## Sn2GeC5 [Pm, monoclinic]
PBEsol results
V/N: 14.7 A^3/atom

## Tl3TaTe4 [I-43m, cubic]
PET-OMat-S (machine-learned potential) results
G_VRH: 2.91 GPa
Young's modulus E in the Hill approximation: 8.22 GPa
second-order elastic constant C11: 28.68 GPa
second-order elastic constant C12: 8.86 GPa
second-order elastic constant C44: 0.86 GPa
Poisson's ratio (Hill): 0.411

## Au2Ni2AsP [P4mm, tetragonal]
PBEsol+DMFT results
maximum long-time d-shell magnetic moment in the paramagnetic phase: 0.074 Bohr magnetons
largest instantaneous d-shell moment m_inst: 0.993 Bohr magnetons
quasiparticle mass renormalisation: 1.199

## CaLaNi2Si4 [Amm2, orthorhombic], biaxial ε∥ = +3%, (100) plane
SevenNet-l3i5 (machine-learned potential) results
E_strain: 14.01 meV per atom
average in-plane stress (σxx + σyy)/2 (tensile > 0): 4.014 GPa

## NaLiSrSiO4 [I-4], -2% biaxial strain in the (001) plane
PBEsol results
E_strain: 4.216 meV per atom
average in-plane stress (σxx + σyy)/2 (tensile > 0): -2.800 GPa

## CuC2N2Se2 [P-1], on the lattice of CuC2N2S2
PBEsol results
computed VBM–CBM gap: 0.15 eV

## La3YS4 [Cmmm, orthorhombic]
PET-OMAD-S (machine-learned potential) results
frequency of the lowest Γ-point optical mode (negative values denote imaginary frequencies): 74.59 1/cm

## NbMoSi4 [C2/m]
WC results
density of states N(E) averaged over approximately EF ± 0.2 eV: 0.284 states/eV per atom

## In2ZnZrN4 [Pm, monoclinic]
LDA results
remark: doubtful: it includes the strain energy of another functional's geometry
E_f: -0.78 eV atom⁻¹

## Sr2Li2CoO2S2 [I4/mmm], -0.75% uniaxial strain along [001]
r2SCAN results
net magnetization: 0.26 Bohr magnetons per atom

## Zr2Fe2Al [C2/m]
r2SCAN results
cell length a: 8.670 angstrom
b lattice parameter: 5.160 angstrom
length of lattice vector c: 4.082 angstrom
crystal density: 6.619 g/cm³
mean nearest-neighbour distance: 2.425 angstrom
Al–neighbour distance averaged over the 4 closest atoms: 2.548 angstrom

## Rb2KTlI4 [P2/m, monoclinic]
r2SCAN results
min. Tl–1NN distance: 3.561 angstrom
largest Tl–ligand distance in the first coordination shell: 3.564 angstrom

## Cu3Au-type PtCu3, biaxial ε∥ = -1.2%, (001) plane
SevenNet-0 (machine-learned potential) results
E_strain: 1.995 meV per atom
average in-plane stress (σxx + σyy)/2 (tensile > 0): -2.142 GPa

## CdHg2ZnS4 [P3m1, trigonal]
HSE06 results
computed VBM–CBM gap: 1.20 eV

## Rb4RhO4 [C2/m, monoclinic]
LDA results
V/N: 19.4 A^3/atom

## RuSeF [P3m1, trigonal]
PBEsol results
remark: doubtful: the run may have ended in a false, metastable or unconverged electronic or spin state
density of states N(E) averaged over approximately EF ± 0.2 eV: 0.961 states/eV per atom
average vF: 2.059 10⁵ m/s
maximum spin magnetic moment on a single atom: 0.000 Bohr magnetons